Simulation summary

Crystal; Space group; Case; Theory; Result
SrVO5SeF; #61; Va(Sr), at the chemical potential limit most favorable to the defect; r2SCAN with HSE06 band edges; "defect formation energy of the +1 charge state for EF at the valence band edge 2.56 eV; defect formation energy of the 0 charge state for EF at the valence band edge 3.53 eV; defect formation energy of the -1 charge state for EF at the valence band edge 5.15 eV; defect formation energy of the -2 charge state for EF at the valence band edge 6.93 eV"
Fe6NbGe6; #191; (10-11) slab, top layer 2 Ge, then 3 Fe; r²SCAN; surface energy σ 1.4 J/m²